Computed values

At the r2SCAN+rVV10 level, In2Ga3As3S3 (Pmm2) shows a rms displacement along one axis at 0 K (In) of 0.043 Å, a rms displacement along one axis at 0 K (Ga) of 0.044 Å, a rms displacement along one axis at 0 K (As) of 0.041 Å and a rms displacement along one axis at 0 K (S) of 0.058 Å.
According to r2SCAN+rVV10, Ga2 Te3 (#9) has a rms displacement along one axis at 0 K (Ga) of 0.046 Å and a rms displacement along one axis at 0 K (Te) of 0.042 Å.